First-principles data

hexagonal cadmium sulfide, N_S defect
functional: HSE06
full width at half maximum of the emission band at 300 K for electron capture at charge 0: 0.42 eV

Mg2 O8 Ti3 (P63mc), V_O defect, 6c site at fractional coordinates (0.16, 0.84, 0.27), growth optimized for forming this defect
functional: r²SCAN with HSE06 band edges
remark: further charges may be stable
energy of formation for net charge +2 with the electron chemical potential at the VBM: -5.88 eV
energy of formation for net charge +1 with the electron chemical potential at the VBM: -2.50 eV

magnesium boron nitride (Mg3BN3) (P4/mmm), V_Mg defect, Wyckoff position 2h (0.5, 0.5, 0.26), at the chemical potential limit most favourable to the defect
functional: r²SCAN with HSE06 band edges
remark: further charges may be stable
energy of defect formation with the Fermi level at the gap centre: 2.10 eV

AgCuCdSiS4 (Pmn21), random mixed crystal
functional: r²SCAN
mean nearest-neighbor Ag–S bond distance: 2.53 Å
mean nearest-neighbor Cu–S bond distance: 2.32 Å

C5H6O6U (P21/c), (011) facet, outermost layer O, subsurface a half-occupied layer of O and H
functional: r²SCAN+rVV10
outward relaxation of surface O atoms relative to the slab center: -0.10 Å

double perovskite Sr2ScSbO6 (P21/c), Sc_Sb defect
functional: r²SCAN with HSE06 band edges
remark: further charges may be stable
no. of unpaired e⁻ (charge -1): 1
no. of unpaired e⁻ (charge -2): 0.00

As1 Bi2 S2 (C2/m), V_Bi⁰ defect, 4i site at (0.27, 0, 0.83), Bi-rich conditions
functional: r²SCAN+rVV10
remark: ends as another defect, in which one As atom has moved into the empty site
unrelaxed formation energy E_f: 2.95 eV

Bi1 H1 O12 P4 (P-1), (001) facet, outermost layer O, subsurface O and PO
functional: r²SCAN
outward relaxation of surface O atoms relative to the slab center: -0.92 Å